compound & symmetry & case & functional & remark & surface energy [J/m2] \\
\hline
TiNiAu & P4/nmm & (110) surface, no spin & r²SCAN+rVV10 & - & 1.91 \\
yttrium magnesium silicide Y$_4$Mg$_3$Si$_2$ & P2/m & (10-1) surface & r²SCAN & - & 0.93 \\
Li$_3$Ti$_3$Ta$_5$Ir$_8$Si$_8$(0001) & R3m & - & r²SCAN & may be polar & 1.83 \\
lanthanum antimonide LaSb & P6$_3$/mmc & (0001) surface & r²SCAN+rVV10 & - & 0.59 \\
Ga2GeS & P-4m2 & (001) surface & r²SCAN & - & 0.78 \\
Zr2Co5AlB2 & P4/mbm & (210) surface & r²SCAN & - & 2.71 \\
hexagonal NbSi$_2$(11-22) & - & - & r²SCAN & - & 2.22 \\
LiMgOF(0001) & P-6m2 & - & r²SCAN & - & 0.54 \\
Rb$_4$AsCl$_3$(101) & P2$_1$ & - & r²SCAN+rVV10 & - & 0.23 \\
Nb20C15O4 & P2/m & (001) surface & r²SCAN & - & 0.07 \\
ordered Cd$_{0.75}$Zn$_{0.25}$Te(21-30) & P6$_3$mc & - & r²SCAN+rVV10 & - & 0.35 \\
Na$_2$CrGe$_8$Te$_{11}$(010) & P1 & - & r²SCAN & - & 0.23 \\
TiSi39C40 & Cm & (001) surface & r²SCAN & may be polar & 3.78 \\
CuAl$_2$PN$_4$(110) & I-42m & - & r²SCAN & - & 2.34 \\
potassium neodymium chloride KNdCl$_4$ & P4/mmm & (100) surface & r²SCAN+rVV10 & - & 0.28 \\
PtCuBe4 & F-43m & (210) surface & r²SCAN & - & 2.38 \\
Ta2C & P3m1 & (10-12) surface & r²SCAN & - & 2.94 \\
ordered Ta$_{0.5}$Nb$_{0.5}$(111) & P4$_2$/mmc & - & r²SCAN & - & 2.55 \\
lithium niobium oxide Li$_2$Nb$_4$O$_{11}$ & C2/c & (20-1) surface & r²SCAN & - & 0.91 \\
iridium silicide Ir$_2$Si & Fm-3m & (111) surface & r²SCAN & - & 2.29 \\
rhodium iridium phosphide RhIrP & Fm-3m & (331) surface & r²SCAN & - & 2.05 \\
barium indium oxide BaIn$_2$O$_4$ & P2$_1$/c & (011) surface & r²SCAN & - & 1.04 \\
Cu$_{16}$Sb$_2$Si$_7$Se$_{23}$(-111) & P1 & - & r²SCAN & - & 0.35 \\
intermetallic Zr$_2$Ti$_5$Al$_{13}$(001) & P4/mmm & - & r²SCAN & - & 1.61 \\
lanthanum titanium ruthenium oxide La$_2$TiRuO$_6$ & P2$_1$/c & (010) surface & r²SCAN & - & 1.40 \\
Sr3BrCl5 & C2/m & (10-1) surface & r²SCAN+rVV10 & - & 0.31 \\
NaCl-type MgTe(110) & - & - & r²SCAN & - & 0.40 \\
Pd3Pb3Bi4 & I-43d & (110) surface & r²SCAN+rVV10 & - & 0.59 \\
KAlSi3CS6 & R3m & (10-17) surface & r²SCAN+rVV10 & may be polar & 0.76 \\
Fe2TaGa & Fm-3m & (110) surface, no spin & r²SCAN+rVV10 & - & 3.28 \\
Pd3Al4Ge & R3m & (0001) surface & r²SCAN & - & 1.22 \\
inverse spinel MgIn$_2$O$_4$(001) & Imma & - & r²SCAN & may be polar & 1.51 \\